Simulation summary

orthorhombic ScInTe₃ (Cmc2₁, #36) (start: r²SCAN, carriers: holes) was studied in G0W0@r²SCAN, with spin-orbit coupling where it matters, at 300 K, where its G0W0 hole density-of-states effective mass equals 0.41 m_e.

AlAsO3 (Pnma) (start: r²SCAN, carriers: holes) was studied in G0W0@r²SCAN, with spin-orbit coupling where it matters, at 300 K, where its G0W0 hole density-of-states effective mass equals 5.90 m_e.